DFT results

formula & case & functional & bond length from Ru to F [Å] & shortest bond length from Ru to hydroxide [Å] & longest bond length from Ru to hydroxide [Å] & shortest bond length from Ru to water [Å] & longest bond length from Ru to water [Å] \\
\hline
[RuF(OH)2(H2O)3](aq) & octahedral, doublet & B3LYP-D4/C-PCM with no outer waters & 2.034 & 1.955 & 1.978 & 2.117 & 2.172 \\